Calculated properties

| Compound | Symmetry | Functional | Bulk modulus B0 [GPa] |
|---|---|---|---|
| Al9Fe3La | C2/m | r2SCAN | 105 |
| In3Au4Y | R-3m | r2SCAN | 78 |
| ZrHfSi2 | Amm2 | r2SCAN | 155 |
| RhMgDy4 | F-43m | r2SCAN | 57 |
| Mn2TaTe6 | C2/m | r2SCAN+rVV10 | 33 |
| AlBa3O4 | Pnma | r2SCAN | 63 |
| GaV6Si | Amm2 | r2SCAN | 174 |
| ZrPt5 | Cmmm | r2SCAN | 242 |
| Ti2O3F | Pnnm | r2SCAN+U | 217 |
| AlAuY2 | Amm2 | r2SCAN | 76 |
| CaCo3C4O12 | P1 | r2SCAN+U | 120 |
| ZrTi4Co5 | P4/mmm | r2SCAN | 153 |